Simulation summary

Crystal	Space group	Case	Functional	Remark	Result
rhombohedral Zr$_5$C$_2$N$_3$	No. 166	+3% biaxial strain in the (0001) plane	PBEsol	-	volume per atom 12.7 A^3/atom
tetragonal PbSnO$_3$	No. 99	on the lattice of PbTiO3	LDA	-	harmonic average of the effective mass of holes over crystal directions 0.673 m_e
tetragonal Al$_2$AsSb	No. 115	on the lattice of Ga2AsSb	PBE	-	calculated minimum direct band gap 0.739 eV
tetragonal Cd$_4$HgSe$_5$	No. 119	+3% biaxial strain in the (100) plane	r2SCAN	-	length of lattice vector c 31.55 Å; crystal density 5.790 g cm⁻³; ⟨d$_{NN}$⟩ 2.683 Å; d$_{min}$(Cd–first shell) 2.676 Å; maximum first-shell bond length around cadmium 2.700 Å; perpendicular strain ε$_⊥$ along the (100) normal -2.819 %
triclinic CuHfF$_6$	No. 2	-	PET-MAD-S 1.6 (machine-learned potential)	doubtful	G$_{Hill}$ 17.80 GPa; Young's modulus E in the Hill approximation 42.77 GPa; VRH Poisson's ratio 0.201; v$_L$ (polycrystal) 2.951 km/s; v$_t$ (polycrystal) 1.804 km/s; Debye temperature (elastic) 249.0 K
orthorhombic K$_2$CrO$_4$	No. 63	-	r2SCAN	-	frequency of the lowest Γ-point optical mode (negative values denote imaginary frequencies) -32.77 cm^-1
orthorhombic AgCu$_3$O$_2$	No. 64	-1% uniaxial strain along [100]	PBEsol	-	a 5.674 Å; length of lattice vector c 8.489 Å; crystal density 6.622 g cm⁻³; ⟨d$_{NN}$⟩ 1.874 Å; d$_{min}$(Cu–first shell) 1.818 Å; maximum first-shell bond length around copper 1.818 Å
hexagonal Ta$_2$Ti$_3$Si	No. 194	-	PET-OMat-S (machine-learned potential)	doubtful: it relaxed to a cell whose proportions differ from the given one's by over 8%	G$_{Hill}$ 56.51 GPa; Young's modulus E in the Hill approximation 149.7 GPa; stiffness matrix element C11 198.8 GPa; stiffness matrix element C12 87.68 GPa; stiffness matrix element C13 119.7 GPa; stiffness matrix element C33 248.6 GPa